First-principles data

CoLi3Na3Br8 in R-3m, rhombohedral by HSE06 -> computed bandgap 3.90 eV